compound  space group  system  functional  remark  result
amorphous indium gallium zinc oxide with an atomic ratio of In:Ga:Zn = 4:2:3  -  Ga atom (bonded to 4 O; 3.22 Å from the defect) at interstitial H (charge -1; as a hydroxyl; nearest metals Zn at 2.3 Å, Ga at 2.5 Å, Zn at 2.6 Å, In at 2.8 Å and Zn at 2.9 Å)  r²SCAN  such values missed their lab check; a learned potential made the glass; it may ionize in a larger cell; metals trap two of the electrons, and in HSE06 such forms are almost never as stable as charge +1; includes a lasting rearrangement of the glass  ⁷¹Ga quadrupole coupling C_Q (eQV_zz/h) 10.0 MHz; EFG asymmetry parameter η 0.87
W segregated to the Σ11 (113)[1-10] symmetric tilt GB in face-centred cubic Cu  -  substituting for Cu, 1.18 solute atoms per nm²  PBEsol + Landauer transport  the same calculation in r2SCAN missed its lab check on pure metals' clean boundaries; may not be converged  solute-induced increase in specific grain boundary resistance 0.395 fΩ m²; resistance-area product 0.460 fΩ m²; mean electron reflection probability 34.4 %; ballistic Landauer conductance per unit area 0.7464 ×10¹⁵ S/m²
ordered Hf0.5Zr0.5O2  Pc, monoclinic  point defect Ga_Hf, polar orthorhombic phase, Hf and Zr in alternate (001) planes, charge +1, spin 1, about C1 symmetry, nucleus: O with 1 Ga at 2.01 Å, 1 Zr at 2.35 Å and 1 Hf at 2.47 Å, with the most spin  HSE  a lower, rearranged state exists  ¹⁷O A_iso -27.1 MHz; anisotropic part b of the ¹⁷O hyperfine interaction (A∥ = a_iso + 2b) -64.6 MHz; quadrupolar coupling constant χ of oxygen-17 -13.8 MHz; EFG asymmetry parameter η 0.36; N↑ − N↓ in the atom's Voronoi cell 0.895 electrons; net s-electron spin within the atom's projector augmented-wave sphere 0.013 electrons
an O vacancy with added 2 H near the interface of amorphous Al2O3 on amorphous InGaZnO4  -  1.5 Å into the amorphous InGaZnO4 from interface 1  HISS  one site in one model; a nearby site is lower; a lower state of another sort isn't counted; a lower structure may be missing; not checked against measurements  binding energy of 2 H relative to free atoms (positive = bound), in charge state +2 before and after 6.06 eV
dissociation of Hf(O)H2 into Hf(O)H and H in the gas phase  -  -  CCSD(T)//ωB97X-D3(BJ)  not checked against measurements  bond cleavage energy at 0 K 3.02 eV
amorphous indium gallium zinc oxide with an atomic ratio of In:Ga:Zn = 3:2:1  -  O atom (bonded to 2 In and 1 Ga; 3.31 Å from the defect) at an O vacancy (charge 0; the missing O was bonded to 3 In and 1 Ga; nearest metals In at 1.4 Å, Ga at 2.1 Å, In at 2.3 Å, In at 2.6 Å and Zn at 3.3 Å)  LAK on r2SCAN geometries  such values missed their lab check; a learned potential made the glass; it may ionize in a larger cell  ¹⁷O quadrupolar coupling constant C_Q 5.08 MHz
bare Ru(0001) slab  -  reaction Hf(NEtMe)4 → C12H31HfN4* + H* (by C-H scission; Hf(NEtMe)4 = tetrakis(ethylmethylamido)hafnium), 1.01 nm² cell  rev-vdW-DF2//r2SCAN+rVV10  r2SCAN+rVV10 missed its lab check on barriers; crowded by its periodic images  activation energy from the adsorbed state 0.39 eV; ETS relative to the separated reactants -2.70 eV
elemental silicon  -  Ge_Si–V_Si center, net spin 1 μB at charge +1 and 0 μB at charge 0  r²SCAN  the spin is unsure; a lower electronic state was found; such energies were too low in their lab check  Eem^vert (e⁻ capture, initial q = +1) 0.40 eV; vertical photoionisation energy for hole release from charge state +1 0.37 eV
gaseous BiH2  -  name: bismuth dihydride  r2SCAN-D4//ωB97X-D3(BJ)  -  ionization energy (adiabatic) 8.37 eV
Si–N bond-breaking reaction between H2SO4 and Si(NHSiH3)3-NH2 (silicon nitride in the cluster approximation) under aqueous conditions  -  3 further explicit waters, etchant at 1 mol/L, its parts already together, associative path  ωB97M-V/SMD//B3LYP-D4  this method missed its lab check; ωB97M-V's Si-N barriers are far below those from measured etch rates  Δ‡G at 25 °C (greatest increase from the reactants or any preceding local minimum) 31.1 kJ/mol; log10 of the reaction rate per bond in 1/s from the Eyring equation at 25 °C with the preassociated etchant complex at 1 M 7.3
an isolated pair of neutral C and Mn atoms  -  lowest electronic state found, relative to the separate atoms  scalar-relativistic LDA  not checked against measurements  potential energy of interaction with the atoms 0.8 Å apart 49.59 eV; potential energy of interaction with the atoms 0.9 Å apart 25.14 eV; potential energy of interaction with the atoms 1 Å apart 11.41 eV; potential energy of interaction with the atoms 1.1 Å apart 3.497 eV; potential energy of interaction with the atoms 1.2 Å apart -1.120 eV; potential energy of interaction with the atoms 1.3 Å apart -3.736 eV
silver cluster (n = 3) on a bare GaN(10-10) substrate  -  unreacted with the surface  rev-vdW-DF2  the same calculation in r2SCAN+rVV10 missed its lab check  energy of the heaped or upright form less the flat-lying form 0.53 eV
interstitial H in amorphous In-Ga-Zn oxide (In:Ga:Zn = 1:1:4)  -  156-atom sample no. 3  r2SCAN + transition-state theory  a learned potential made the glass; the activation energy is too high, to judge by measurements  log10 of the defect diffusion coefficient in cm²/s for charge state +1 at 100 °C -16.6; log10 of the defect diffusion coefficient in cm²/s for charge state +1 at 200 °C -13.5; log10 of the defect diffusion coefficient in cm²/s for charge state +1 at 300 °C -11.5; log10 of the defect diffusion coefficient in cm²/s for charge state +1 at 400 °C -10.1
hydroxylated α-cristobalite SiO2(101) with 4.9 single silanols per nm²  -  reaction O-HfBr3* + H → O-HfBr2* + HBr (ligand's removal by a hydrogen atom; following O-H* + HfBr4 → O-HfBr3* + HBr; the grafted Hf is bonded to one O and one OH of the surface), 1.63 nm² cell  r2SCAN+rVV10  not checked against measurements; a lower path may exist  activation barrier relative to the adsorbed state 0.61 eV; ETS relative to separated reactants 0.50 eV; reverse barrier from the adsorbed products 0.15 eV; overall reaction barrier, maximum energy rise from any state to a subsequent state, including product desorption 0.84 eV
Si–F bond-breaking reaction of Si(OH)F2-F with water in the aqueous phase  -  3 further explicit waters, in pure water, associative path  PBE0-D3(BJ)/SMD//B3LYP-D4  this method missed its lab check  reactant-complex free energy at 25 °C, referenced to the free reactants 5.8 kJ/mol; ΔG of TS1 for Si-O bond formation at 25 °C with respect to the separate reactants 25.0 kJ/mol; relative free energy ΔG of the adduct IM1 at 25 °C (separated reactants taken as zero) 5.4 kJ/mol; Gibbs free energy change from the separated reactants to the second intermediate, an adduct, at 25 °C 7.3 kJ/mol; Gibbs free energy change from the isolated reactants to transition state 3 (silicon–fluorine bond scission) at 25 °C 32.2 kJ/mol; relative Gibbs energy of the post-reaction complex (25 °C, separated reactants as zero) 4.2 kJ/mol
H-covered AlN(0001)  -  neutral In atom on Al's site, H on three top atoms in four, 1.00 nm² cell  r2SCAN+rVV10  includes a rearrangement of the surface; its k-points omit Γ, so the gap may be too wide  highest occupied level of the slab (with In in the third atomic layer, relative to vacuum) -8.03 eV; lowest unoccupied level of the slab (with In in the third atomic layer, relative to vacuum) -4.21 eV; highest occupied level of the slab (with In in the fifth atomic layer, relative to vacuum) -8.11 eV; lowest unoccupied level of the slab (with In in the fifth atomic layer, relative to vacuum) -4.33 eV